## t-HfO<sub>2</sub> (space group P42/nmc) with 6.25% Ce placed in adjacent cation planes in turn, the planes perpendicular to b of the polar phase, stress-free, Hf30Ce2O64 cell
r²SCAN+rVV10 results
mean Bader charge on Ce atoms: 2.42 e
mean Bader charge on Hf atoms: 2.74 e
mean Bader charge on O atoms: -1.36 e